First-principles data

amorphous indium-zinc oxide (1:1 In:Zn), In atom (bonded to 5 O; 2.74 Å from the defect) at an O vacancy holding one H (charge +1; as H on metal; the missing O was bonded to 3 In and 1 Zn; nearest metals Zn at 2.0 Å, In at 2.2 Å, In at 2.2 Å, In at 2.7 Å and Zn at 3.3 Å) / DFT-r2SCAN (remark: such values missed their lab check, which had only other elements; a learned potential made the glass) / ¹¹⁵In NMR quadrupolar coupling parameter C_Q: -265 MHz / asymmetry ηQ of the quadrupole coupling tensor: 0.49